one molybdenum atom incorporated on the silicon sublattice of NiSi at 2.5 Å below the Ni/Si-terminated (111) face, axes chosen so that b < a < c / RPBE on rescaled rev-vdW-DF2 geometries (remark: the same calculation in rev-vdW-DF2 missed its lab check on pure metals; a whole plane shifted sideways, so it may depend on the slab's size) / energy to replace one silicon atom with molybdenum using the elemental solids as reservoirs 1.89 eV / segregation energy E_seg with respect to the same type of site at a depth of 4.9 Å (negative if this site is favoured) -0.63 eV